Simulation summary

tetragonal Co2AuSi2 (space group P4/mbm, No. 127)
functional: MACE-MPA-0 (machine-learned potential)
remark: without LO-TO splitting
top zone-centre optical mode: 324 cm^-1